First-principles data

r2SCAN+rVV10 gives a surface Al atom (bonded to 3 N, and to W of the adsorbate; 0.1 Å above the adsorbate-free surface's top heavy atom) beside reacted W(CO)6 (split into C6O5W (on Al and N) and O (on Al)) on bare AlN(10-10) surface (surface coverage 1.08 nm⁻²) (remark: other products may be lower) an Al-N bond length (min) of 1.85 Å, a distance from Al to its farthest bonded N neighbor of 1.93 Å and a surface–adsorbate Al–W bond length of 3.02 Å.